compound & system & method & remark & result \\
\hline
bare Ru(0001) & reaction C3H8ClSi* + H2O → SiMe3Cl + OH* at a full inhibitor layer of chlorotrimethylsilane (bound by SiMe3Cl → SiC3H8Cl* + ½ H2; 2.5 per nm²), 1.57 nm² cell & rev-vdW-DF2//r2SCAN+rVV10 & r2SCAN+rVV10 missed its lab check on layers' densities and losses; some of the layer's molecules broke further as it was packed & reaction energy (from the separated reactants to the separated products, with the surface annealed) -0.59 eV \\
aminated monoclinic HfO2(001), with 3.8 bridging NH2 and 3.8 bridging OH per nm² & reaction O-H* + MoO2Cl2 → O-MoO2Cl* + HCl at a full inhibitor layer of aniline (bound by aniline + NH2* → C6H6N* + NH3; 3.8 per nm²), less one molecule per cell,, 1.06 nm² cell & HSE06-D3(BJ)//r2SCAN+rVV10 & not checked against measurements; the slab has a lower form & reaction energy (from the separated reactants to the separated products) -0.79 eV \\